Relaxed structures from a DFT study of interstitial H near the interface of SiO2 on Si(111)

They can include metastable forms and reference structures, such as a clean host or a free molecule. Learned potentials proposed many of the starting structures, and made any amorphous part.

A periodic cell (H7O85Si182, net moment 1 μB), relaxed in r2SCAN:
274
Lattice="11.5491 0 0 0 13.3358 0 -0.2515 0.7446 30.4363" pbc="T T T"
Si 7.597 0.197 0.64
Si 9.532 3.625 0.574
Si 9.581 10.267 0.648
Si 11.431 0.288 0.678
Si 1.945 3.457 0.725
Si 0.022 6.902 0.715
Si 3.743 6.929 0.711
Si 1.841 10.28 0.697
Si 5.598 10.337 0.675
Si 3.769 0.394 0.763
Si 5.662 3.6 0.801
Si 7.607 6.852 0.82
Si 7.582 9.169 1.321
Si 7.631 2.461 1.385
Si 11.451 2.509 1.434
Si 1.839 12.524 1.419
Si 1.885 5.721 1.472
Si 9.599 5.813 1.474
Si 11.48 9.141 1.465
Si 3.741 9.153 1.491
Si 5.657 12.525 1.496
Si 9.533 12.476 1.46
Si 5.649 5.819 1.559
Si 3.807 2.503 1.738
Si 7.603 9.163 3.728
Si 7.629 2.475 3.776
Si 11.46 2.498 3.81
Si 1.859 5.78 3.835
Si 9.572 5.812 3.829
Si 11.461 9.149 3.817
Si 3.759 9.156 3.839
Si 1.835 12.504 3.796
Si 5.675 12.504 3.849
Si 9.534 12.486 3.816
Si 5.671 5.826 3.893
Si 3.778 2.493 4.028
Si 9.54 1.374 4.599
Si 7.626 4.703 4.587
Si 11.475 4.701 4.636
Si 1.832 8.024 4.588
Si 5.696 8.065 4.61
Si 9.519 8.051 4.58
Si 3.745 11.386 4.619
Si 7.606 11.366 4.585
Si 11.463 11.379 4.595
Si 1.812 1.367 4.65
Si 5.727 1.371 4.666
Si 3.764 4.725 4.713
Si 1.833 8.04 6.94
Si 1.819 1.367 7.009
Si 5.713 1.369 7.01
Si 9.539 1.376 6.963
Si 3.765 4.721 7.041
Si 7.624 4.715 6.95
Si 11.471 4.71 6.985
Si 5.694 8.061 6.969
Si 9.527 8.051 6.954
Si 3.754 11.384 6.981
Si 7.615 11.366 6.95
Si 11.458 11.38 6.956
Si 9.537 3.6 7.744
Si 11.461 6.942 7.741
Si 1.822 10.257 7.74
Si 7.628 0.243 7.761
Si 3.764 0.269 7.78
Si 11.441 0.253 7.782
Si 1.833 3.596 7.784
Si 5.71 3.603 7.759
Si 7.607 6.937 7.759
Si 3.755 6.956 7.752
Si 5.686 10.278 7.76
Si 9.538 10.27 7.759
Si 3.768 0.272 10.149
Si 11.44 0.253 10.143
Si 1.839 3.601 10.133
Si 5.718 3.607 10.104
Si 9.542 3.607 10.095
Si -0.073 6.945 10.101
Si 3.749 6.949 10.094
Si 7.605 6.942 10.127
Si 1.819 10.253 10.097
Si 5.692 10.276 10.12
Si 9.545 10.276 10.129
Si 7.622 13.579 10.112
Si 3.789 2.521 10.89
Si 7.636 2.465 10.873
Si 11.447 2.49 10.89
Si 1.842 5.824 10.909
Si 5.653 5.83 10.877
Si 9.553 5.839 10.864
Si 11.451 9.148 10.938
Si 3.752 9.165 10.873
Si 7.62 9.172 10.913
Si 1.827 12.467 10.883
Si 5.697 12.488 10.93
Si 9.517 12.485 10.968
Si 7.662 2.442 13.222
Si -0.083 2.486 13.238
Si 3.809 2.547 13.239
Si 5.653 5.814 13.235
Si 9.591 5.846 13.21
Si 3.756 9.159 13.216
Si 1.825 12.446 13.231
Si 1.862 5.817 13.279
Si -0.102 9.137 13.318
Si 7.63 9.179 13.277
Si 5.7 12.485 13.299
Si 9.497 12.494 13.35
Si 1.884 1.37 13.85
Si 7.644 4.705 13.793
Si 5.689 8.053 13.949
Si 5.711 1.403 14.015
Si -0.072 4.698 14.037
Si 3.761 11.361 14.03
Si 9.578 1.395 14.139
Si 1.861 8.038 14.055
Si 9.505 8.02 14.117
Si 11.426 11.374 14.076
Si 3.757 4.731 14.192
Si 7.583 11.363 14.201
Si 7.272 4.891 16.01
Si 1.925 1.358 16.132
Si 5.653 8.108 16.269
Si 5.726 1.412 16.356
Si 0 4.738 16.387
Si 1.882 8.042 16.413
Si 11.382 11.344 16.436
Si 3.725 11.371 16.38
Si 9.638 1.355 16.537
Si 9.475 7.95 16.508
Si 7.545 11.344 16.63
Si 3.729 4.749 16.652
H 8.52 4.176 16.986
Si 3.799 13.606 17.037
Si 5.719 3.638 17.141
Si 7.408 6.883 17.147
Si 1.774 10.273 17.115
Si 0.097 13.592 17.086
Si 1.803 3.456 17.163
Si -0.047 6.948 17.187
Si 7.609 13.653 17.205
Si 3.85 7.062 17.325
Si 5.538 10.202 17.296
Si 9.491 10.159 17.31
Si 9.878 3.531 17.446
H 3.761 13.642 18.517
O 1.52 2.994 18.743
O 6.232 3.869 18.701
O 6.957 6.473 18.701
O 0.548 13.784 18.674
O 7.426 0.552 18.829
O 1.674 10.312 18.751
O 4.145 7.445 18.93
O 5.245 9.864 18.91
O 9.578 9.916 18.955
O 9.981 3.787 19.066
Si 0.211 6.833 19.511
Si 1.203 1.634 19.569
Si 6.63 5.155 19.614
H 1.281 5.862 19.84
Si 4.553 8.729 19.872
O 8.016 11.67 20.049
O 10.322 6.257 20.084
O 0.627 8.292 20.139
Si 1.639 9.571 20.178
Si 8.047 13.275 20.175
O 2.553 1.097 20.275
Si 9.618 4.801 20.298
O 8.009 4.863 20.403
Si 8.929 10.374 20.364
O 9.548 13.816 20.377
O 5.377 5.337 20.637
O 3.163 9.195 20.558
O 0.145 1.925 20.752
O 8.012 9.238 21.047
O 5.56 8.472 21.137
O 1.141 10.658 21.254
O 10.073 10.737 21.422
O 7.212 13.73 21.445
Si 10.655 0.911 21.466
O 4.791 1.378 21.54
Si 3.192 1.458 21.705
O 10.146 4.233 21.692
Si 6.739 9.149 22.046
Si -0.105 11.303 22.034
O -0.13 12.915 21.956
O 2.752 2.955 22.152
Si 5.234 5.488 22.246
Si 6.034 0.845 22.41
O 6.681 6.08 22.645
O 1.418 6.736 22.556
O 6.33 10.617 22.592
O 10.041 1.787 22.691
O 3.975 6.414 22.719
H 0.617 7.118 22.921
O 2.67 13.763 22.85
Si 10.476 3.335 22.976
O 5.162 4.081 23.039
O 0.478 3.404 23.312
O 5.545 12.956 23.312
O 6.618 1.971 23.394
O 7.133 8.389 23.444
Si 2.049 3.373 23.559
Si 2.595 6.317 23.592
O -0.01 10.85 23.568
Si 6.043 11.544 23.882
Si 7.054 6.869 23.991
Si 6.014 3.257 24.134
O 2.523 4.793 24.103
O 9.762 3.958 24.269
Si 2.305 0.686 24.417
O 8.452 6.305 24.617
O 2.416 2.272 24.682
O 0.777 13.604 24.681
O 7.248 4.045 24.78
O 4.834 10.997 24.797
O 7.341 11.748 24.843
O 2.305 10.859 24.925
H 9.886 13.069 24.857
O 5.817 6.586 25.024
O 2.391 7.162 24.971
Si 0.721 10.579 24.97
Si 8.654 4.751 25.101
O 0.578 9.016 25.293
O 5.037 2.858 25.354
O 3.338 13.211 25.356
Si 3.559 11.622 25.574
Si 11.126 13.063 25.628
Si 1.488 7.933 26.071
O 0.039 11.557 26.064
Si 7.549 11.974 26.437
Si 5.75 6.263 26.618
O 9.031 4.677 26.669
O 7.528 13.542 26.825
Si 5.098 3.255 26.921
O 0.369 7.122 26.947
O 8.954 11.294 26.876
O 10.94 13.989 26.927
O 5.823 4.704 27.027
O 7.05 7.048 27.128
O 4.375 6.794 27.244
O 2.496 8.594 27.157
O 6.374 11.249 27.248
O 3.764 11.399 27.165
O 3.637 3.329 27.581
O 5.916 2.12 27.715
O 8.485 2.404 27.839
O 10.922 3.173 27.795
O 10.648 9.372 27.778
O 1.558 1.788 27.893
Si 9.404 3.716 27.917
Si 7.301 1.339 27.957
Si -0.041 1.678 28.025
Si 3.774 8.074 28.006
O 4.918 9.209 28.043
Si 5.032 10.818 27.995
O 9.482 7.051 28.068
Si 10.924 7.782 28.056
Si 9.328 10.274 28.074
O 8.086 9.24 28.247
Si 7.984 7.627 28.276
Si 2.684 2.641 28.678
O 9.214 4.445 29.352
O 9.484 11.12 29.439
O 7.296 14.038 29.439
O 11.083 1.092 29.469
O 0.022 7.607 29.519
O 3.367 7.664 29.503
O 5.075 11.364 29.503
O 3.504 1.577 29.598
O 1.976 3.816 29.565
H 1.601 10.985 29.64
O 7.283 7.207 29.654
H 5.247 4.359 29.756

A periodic cell (H13O170Si364, charge -1), relaxed in HSE06:
547
Lattice="11.5491 13.3358 0 -11.5491 13.3358 0 -0.2515 0.7446 30.4363" pbc="T T T"
Si -2.005 3.62 0.552
Si 7.604 13.542 0.649
Si -2.002 16.948 0.575
Si -0.108 0.282 0.704
Si 0.024 6.907 0.739
Si 3.76 6.93 0.74
Si -5.955 10.336 0.689
Si -1.968 10.257 0.69
Si 1.85 10.277 0.741
Si 5.598 10.335 0.695
Si -3.919 13.532 0.689
Si -0.103 13.612 0.71
Si 0.027 20.236 0.731
Si 3.752 20.264 0.734
Si -1.97 23.591 0.673
Si 1.847 23.614 0.737
Si 1.952 3.452 0.762
Si -7.774 13.724 0.812
Si 3.784 13.729 0.801
Si 1.958 16.787 0.756
Si -5.87 16.933 0.843
Si 5.676 16.936 0.835
Si -3.935 6.86 0.859
Si -3.932 20.19 0.855
Si -3.966 9.174 1.363
Si 7.586 9.169 1.358
Si -3.896 15.797 1.417
Si 7.652 15.801 1.399
Si -0.092 2.506 1.451
Si 1.897 5.724 1.485
Si -1.94 5.804 1.482
Si -7.799 9.15 1.523
Si -0.058 9.14 1.506
Si 3.753 9.15 1.53
Si -9.701 12.52 1.459
Si -5.871 12.524 1.512
Si -1.992 12.465 1.507
Si 1.857 12.521 1.454
Si 5.677 12.523 1.515
Si 9.539 12.472 1.47
Si -0.084 15.837 1.455
Si -1.936 19.139 1.484
Si 1.896 19.056 1.487
Si -0.061 22.472 1.492
Si -5.883 19.153 1.593
Si 5.661 19.155 1.587
Si -7.726 15.84 1.77
Si 3.825 15.84 1.768
Si -0.076 2.495 3.826
Si -1.96 5.803 3.838
Si -3.931 9.164 3.764
Si 7.619 9.16 3.759
Si -9.699 12.5 3.826
Si 1.854 12.5 3.824
Si 9.549 12.482 3.826
Si -3.896 15.808 3.802
Si -0.072 15.828 3.83
Si 7.651 15.809 3.788
Si -1.959 19.139 3.84
Si 1.875 19.112 3.85
Si -0.071 22.478 3.842
Si 1.877 5.778 3.851
Si -0.067 9.142 3.854
Si -7.772 9.152 3.868
Si 3.779 9.151 3.874
Si -5.849 12.501 3.863
Si -1.989 12.477 3.856
Si 5.695 12.498 3.866
Si -5.859 19.159 3.921
Si 5.687 19.159 3.916
Si -7.752 15.827 4.057
Si 3.796 15.826 4.055
Si -3.903 4.699 4.6
Si -0.054 4.699 4.65
Si -2.01 8.042 4.598
Si 1.858 8.015 4.623
Si -5.832 8.06 4.636
Si 5.718 8.06 4.64
Si -7.777 11.386 4.63
Si -3.921 11.368 4.617
Si -0.058 11.371 4.629
Si 3.768 11.384 4.639
Si 7.627 11.365 4.605
Si -1.985 14.705 4.625
Si 9.56 14.705 4.614
Si -3.901 18.035 4.606
Si -2.01 21.377 4.598
Si 1.854 21.352 4.613
Si -0.071 24.711 4.609
Si 3.784 4.725 4.736
Si -9.719 14.703 4.667
Si -5.798 14.705 4.684
Si 1.832 14.7 4.67
Si 5.751 14.704 4.677
Si -0.054 18.033 4.65
Si 3.782 18.06 4.731
Si -3.902 4.709 6.959
Si -0.056 4.707 6.997
Si -1.997 8.042 6.97
Si 1.866 8.028 6.978
Si -5.829 8.056 6.99
Si 5.721 8.056 6.994
Si -7.762 11.386 6.985
Si -3.91 11.371 6.98
Si -0.061 11.372 6.984
Si 3.776 11.38 6.997
Si 7.637 11.365 6.966
Si -9.708 14.701 7.02
Si -5.811 14.706 7.027
Si -1.987 14.707 6.983
Si 1.84 14.699 7.024
Si 5.735 14.701 7.019
Si 9.56 14.707 6.974
Si -3.9 18.047 6.964
Si -0.057 18.041 6.997
Si -1.998 21.378 6.969
Si 1.86 21.366 6.966
Si -0.07 24.712 6.965
Si 3.79 4.72 7.062
Si 3.786 18.054 7.055
Si 1.859 23.596 7.728
Si -0.083 0.25 7.787
Si -1.987 3.597 7.753
Si 1.858 3.594 7.793
Si -3.914 6.929 7.771
Si -0.062 6.936 7.763
Si 3.797 6.947 7.794
Si 1.855 10.248 7.768
Si -5.835 10.275 7.774
Si -1.985 10.263 7.769
Si 5.71 10.277 7.771
Si -7.759 13.606 7.788
Si -3.896 13.588 7.792
Si -0.082 13.584 7.797
Si 3.788 13.603 7.789
Si 7.652 13.579 7.773
Si -5.811 16.94 7.777
Si -1.987 16.932 7.757
Si 1.856 16.929 7.793
Si 5.734 16.935 7.765
Si -3.913 20.265 7.778
Si -0.065 20.27 7.761
Si 3.79 20.284 7.779
Si -1.987 23.6 7.763
Si -0.086 0.25 10.142
Si -1.985 3.604 10.101
Si 1.864 3.598 10.136
Si -3.913 6.934 10.136
Si -0.046 6.937 10.122
Si 3.804 6.935 10.142
Si 1.855 10.24 10.124
Si -5.829 10.272 10.128
Si -1.98 10.27 10.133
Si 5.715 10.275 10.124
Si -3.905 13.598 10.146
Si 7.643 13.581 10.121
Si -5.801 16.947 10.122
Si -1.986 16.942 10.102
Si 1.86 16.934 10.136
Si 5.742 16.935 10.107
Si -3.912 20.272 10.143
Si -0.053 20.274 10.12
Si 3.791 20.272 10.123
Si -1.981 23.606 10.126
Si 1.862 23.594 10.072
Si -7.757 13.61 10.152
Si -0.085 13.585 10.153
Si 3.787 13.604 10.153
Si -0.075 2.487 10.885
Si -1.971 5.831 10.885
Si 1.881 5.82 10.919
Si -0.073 9.146 10.946
Si -7.766 9.162 10.875
Si -3.899 9.165 10.915
Si 3.796 9.156 10.908
Si -9.694 12.467 10.876
Si -5.828 12.486 10.929
Si 1.852 12.461 10.889
Si 5.718 12.489 10.931
Si -3.886 15.827 10.921
Si -0.078 15.823 10.891
Si 7.66 15.804 10.883
Si -7.732 15.86 10.891
Si 3.811 15.854 10.887
Si 5.705 19.146 10.91
Si -5.833 19.151 10.946
Si -1.975 19.16 10.896
Si 1.873 19.157 10.914
Si -3.908 22.507 10.908
Si -0.046 22.498 10.897
Si -2.009 12.481 10.967
Si 9.541 12.481 10.958
Si -0.068 2.49 13.226
Si -1.952 5.836 13.231
Si 1.844 12.445 13.233
Si -9.704 12.455 13.22
Si -0.073 15.832 13.231
Si 7.675 15.8 13.229
Si -7.715 15.893 13.235
Si 3.825 15.883 13.231
Si -1.959 19.188 13.241
Si -0.042 22.5 13.249
Si 3.779 22.492 13.214
Si 1.899 5.816 13.278
Si -0.081 9.136 13.319
Si 3.811 9.145 13.253
Si -3.891 9.167 13.275
Si -5.831 12.488 13.289
Si -2.035 12.492 13.338
Si 5.717 12.49 13.293
Si 9.515 12.488 13.328
Si -3.87 15.851 13.277
Si -5.833 19.144 13.314
Si 5.698 19.134 13.268
Si 1.882 19.156 13.275
Si -3.883 22.507 13.26
Si -9.642 14.717 13.829
Si 1.895 14.711 13.834
Si -3.872 4.699 13.925
Si -5.836 8.048 13.94
Si -0.038 4.707 14.018
Si 1.887 8.039 14.042
Si 5.752 8.046 14.024
Si -7.77 11.363 14.017
Si 3.784 11.361 14.027
Si -5.814 14.741 13.997
Si 5.726 14.744 14.009
Si -0.051 18.047 14.031
Si -1.953 21.405 14.035
Si 1.884 21.378 14.043
Si -2.016 8.016 14.132
Si -0.108 11.374 14.067
Si -1.966 14.732 14.114
Si 9.587 14.725 14.108
Si -3.864 18.08 14.056
Si -0.098 24.716 14.05
Si -3.948 11.354 14.178
Si 7.599 11.355 14.172
Si -7.759 18.07 14.207
Si 3.778 18.068 14.178
Si -9.614 14.686 16.11
Si 1.927 14.694 16.116
Si 7.701 17.995 16.237
Si -5.852 8.038 16.256
Si -5.832 14.722 16.325
Si 5.72 14.752 16.349
Si -0.01 4.713 16.363
Si 1.899 8.027 16.385
Si 5.762 8.037 16.355
Si -7.822 11.336 16.362
Si -0.169 11.361 16.424
Si 3.74 11.354 16.37
Si -3.858 18.079 16.4
Si -0.03 18.069 16.38
Si -2.146 21.26 16.352
Si 1.865 21.357 16.401
Si -0.188 24.691 16.407
Si -2.059 7.946 16.53
Si 9.613 14.742 16.5
Si -1.942 14.751 16.499
Si -4.002 11.324 16.597
Si 7.549 11.325 16.586
Si 3.775 18.07 16.623
Si -7.753 18.065 16.656
Si -11.468 13.613 17.037
Si -7.747 13.577 17.009
Si 0.067 13.626 17.045
Si 3.799 13.597 17.015
Si 1.829 3.455 17.142
Si -4.088 6.791 17.145
Si 1.775 10.264 17.077
Si -3.933 13.634 17.142
Si 7.613 13.632 17.139
Si 1.808 16.802 17.142
Si 5.809 16.981 17.142
Si -0.113 20.311 17.107
Si 1.753 23.598 17.072
Si -1.921 3.679 17.223
Si -0.02 6.929 17.162
Si -5.745 16.909 17.191
Si -2.067 23.446 17.233
Si 3.868 7.062 17.32
Si -5.998 10.153 17.263
Si -2.057 10.167 17.304
Si 5.55 10.166 17.285
Si -1.937 17.018 17.252
Si 3.851 20.389 17.289
Si -4.152 20.147 17.516
H -7.791 13.627 18.488
H 3.752 13.644 18.494
O -10.985 13.78 18.617
O 0.535 13.798 18.627
O -5.354 19.485 18.618
H -3.345 20.689 18.646
O 1.506 2.993 18.714
O -4.616 6.465 18.698
O 1.679 10.286 18.709
O 1.53 16.331 18.719
O 6.16 17.213 18.749
O 1.635 23.631 18.705
O -4.121 13.849 18.765
O 7.404 13.844 18.763
O -5.519 16.892 18.84
O -1.808 3.914 18.863
O 3.949 7.541 18.921
O -6.316 9.85 18.877
O 5.22 9.877 18.902
O -1.816 17.208 18.898
O 4.147 20.775 18.893
O -2.038 23.268 18.894
O -2.007 9.975 18.956
Si 0.109 20.159 19.438
Si 0.19 6.828 19.495
Si -10.36 14.964 19.525
Si 1.185 14.973 19.53
Si 6.583 18.507 19.637
Si -5.236 18.276 19.663
Si -7.023 8.726 19.838
H 1.176 19.185 19.768
H 1.226 5.845 19.883
Si 4.489 8.765 19.861
O -1.273 6.275 20.031
O 0.622 8.289 20.107
Si 1.617 9.579 20.148
O -3.596 11.68 20.097
O 7.943 11.654 20.074
Si -3.54 13.288 20.141
Si 8.01 13.259 20.121
O -1.311 19.577 20.053
O 0.574 21.606 20.079
Si 1.591 22.876 20.121
Si -2.005 4.825 20.198
Si -2.131 18.169 20.174
O 9.534 13.742 20.282
O -2.03 13.796 20.348
O 2.52 14.421 20.255
O -9.015 14.452 20.26
O -3.736 18.311 20.283
Si -2.67 23.693 20.316
Si -2.666 10.391 20.371
O -3.598 4.908 20.455
O 3.12 22.51 20.497
O 3.14 9.28 20.595
O 0.104 1.877 20.692
O 0.109 15.249 20.699
O 5.329 18.705 20.658
O -6.388 18.346 20.813
O -3.579 9.24 21.033
O -3.584 22.561 21.009
O -6.035 8.502 21.129
O 5.509 8.459 21.108
O 1.068 10.677 21.184
O 1.097 23.964 21.201
O -4.386 13.823 21.371
O 7.204 13.822 21.369
Si -0.922 14.238 21.424
Si 10.607 14.199 21.388
O -1.515 24.033 21.376
O -1.378 4.162 21.515
O -1.536 10.732 21.452
O 4.754 14.703 21.527
O -6.804 14.767 21.563
O -1.659 17.5 21.557
Si -8.402 14.83 21.694
Si 3.158 14.791 21.68
O -0.173 12.909 21.94
O -0.188 26.215 21.927
Si 6.704 9.103 22.012
Si -4.844 9.152 22.038
Si -0.147 11.3 22.012
Si -0.147 24.601 21.985
O -8.868 16.323 22.133
O 2.719 16.29 22.111
Si 5.193 18.831 22.264
Si -5.54 14.216 22.381
Si 6.025 14.19 22.364
Si -6.448 18.683 22.384
O 1.367 6.915 22.611
O 6.301 10.539 22.643
O -5.231 10.611 22.62
O 9.927 15.088 22.568
O 1.418 20.186 22.556
O -4.911 6.069 22.675
O -1.521 15.114 22.651
O -4.982 19.281 22.685
Si -1.157 3.291 22.841
O 3.89 6.352 22.806
O -8.92 13.798 22.838
O 2.63 13.779 22.837
Si -1.169 16.695 22.846
O 3.952 19.765 22.756
H 0.606 20.548 22.908
H 0.62 7.384 22.982
O 5.118 17.42 23.048
O 0.397 16.874 23.086
O 5.59 12.925 23.234
O 0.371 3.248 23.275
O -5.992 12.964 23.265
O -6.541 17.375 23.33
O -4.438 8.382 23.426
O -4.948 15.318 23.386
O 6.563 15.303 23.388
O -4.422 21.621 23.361
Si 1.934 3.363 23.526
O 0.01 10.831 23.538
Si 1.938 16.745 23.459
O -0.018 24.149 23.52
Si 2.486 6.341 23.629
Si 2.553 19.68 23.59
Si 6.031 11.533 23.877
Si -5.521 11.567 23.881
Si -4.524 6.876 23.999
O 2.425 18.144 24.038
Si -4.538 20.135 23.967
O -1.893 3.976 24.091
O 2.254 4.819 24.069
Si 5.968 16.588 24.133
O -1.828 17.282 24.187
Si -5.553 16.512 24.261
Si -9.274 14.05 24.405
Si 2.226 14.053 24.386
O -3.135 6.297 24.625
O 2.227 15.648 24.611
O -3.14 19.584 24.598
O -10.793 13.62 24.684
O 0.723 13.569 24.663
O -9.161 15.638 24.66
O -6.742 11.043 24.792
O 4.797 11.075 24.807
O 7.201 17.364 24.802
O 7.316 11.739 24.858
O -4.244 11.783 24.87
H -1.726 13.119 24.907
H 9.859 13.122 24.875
O -4.31 17.314 24.87
Si 0.701 23.907 24.931
O 2.281 24.211 24.921
Si -2.923 4.729 25.047
O 2.357 7.134 25.044
Si 0.704 10.588 24.96
O 2.278 10.908 24.973
O 2.361 20.473 25.002
Si -2.898 18.043 25.091
O -5.743 19.941 25.052
O 5.802 19.961 25.052
O 0.584 9.024 25.294
O -8.245 13.234 25.342
O 3.281 13.284 25.341
O 0.574 22.35 25.287
O 4.983 16.193 25.351
O -6.425 15.993 25.512
Si -8.021 11.65 25.568
Si 3.529 11.701 25.585
Si -0.463 13.059 25.638
Si -0.437 26.402 25.625
O -0.036 11.537 26.037
O -0.004 24.879 26.011
Si 1.455 7.939 26.109
Si 1.46 21.263 26.082
Si 7.528 11.975 26.448
Si -4.051 11.999 26.465
O -2.46 4.624 26.595
O -2.445 17.98 26.642
Si -5.822 19.597 26.634
Si 5.726 19.604 26.633
O 7.517 13.541 26.836
O -2.647 11.335 26.928
O 8.927 11.296 26.9
O -4.105 13.562 26.868
Si 5.074 16.588 26.915
O 0.318 7.146 26.971
O 10.965 13.943 26.963
O -0.572 13.96 26.962
Si -6.436 16.555 27.024
O -5.786 18.036 27.026
O 5.782 18.041 27.021
O 0.332 20.464 26.955
O -4.521 7.021 27.175
O 2.451 8.586 27.209
O -7.817 11.429 27.162
O 3.757 11.493 27.178
O -4.507 20.331 27.173
O 2.457 21.91 27.183
O 4.367 6.817 27.266
O -5.219 11.254 27.26
O 6.354 11.269 27.271
O 4.357 20.135 27.267
O -7.911 16.637 27.64
O 3.629 16.651 27.607
O 5.912 15.461 27.696
O -0.621 3.135 27.793
O -0.949 9.387 27.79
O -3.028 15.72 27.804
O 8.477 15.743 27.818
O -0.595 16.48 27.825
O -0.929 22.704 27.79
Si -2.13 3.699 27.885
O -9.986 15.105 27.932
O -5.597 15.521 27.927
Si -2.11 17.029 27.909
Si -0.033 1.648 28.048
Si 3.757 8.091 28.024
O -6.682 9.226 28.032
O 4.867 9.252 28.012
Si -6.564 10.831 28.001
Si 5 10.856 28.002
Si -4.226 14.688 28.02
Si 7.293 14.684 27.954
O 1.578 15.094 27.951
Si 3.746 21.41 28.021
O -2.095 7.062 28.105
Si -0.663 7.805 28.083
Si -2.265 10.287 28.097
Si -0.019 14.984 28.062
O -2.08 20.382 28.106
Si -0.645 21.121 28.075
Si -2.251 23.599 28.084
O -3.501 9.246 28.242
O -3.489 22.561 28.23
Si -3.593 7.637 28.302
Si -3.58 20.953 28.297
Si -8.872 15.956 28.727
Si 2.696 15.965 28.718
O -2.316 4.425 29.327
O 7.291 14.076 29.447
O -2.322 17.741 29.352
O -0.456 1.082 29.499
O -0.007 7.643 29.542
O 3.402 7.689 29.534
O -2.09 11.092 29.481
O -6.503 11.35 29.52
O 5.058 11.353 29.527
O -4.147 14.037 29.491
O -0.453 14.404 29.504
O 0.011 20.955 29.535
O 3.375 21.011 29.529
O -2.092 24.417 29.463
O 1.975 3.801 29.607
O -8.062 14.892 29.648
O 3.526 14.915 29.64
O 1.994 17.143 29.601
O -4.275 7.241 29.692
H 1.613 10.983 29.686
O -4.266 20.566 29.689
H 1.613 24.327 29.682
H -6.281 17.703 29.8
H 5.262 17.695 29.792
